DFT results

At the HSE06 hybrid DFT level, tetragonal FeGeAl [#107] shows a density of states within about 0.2 eV of the Fermi level of 0.131 states/eV per atom, a spin polarisation near the Fermi level of 98.79 % and a largest spin moment on one atom of 1.529 μB.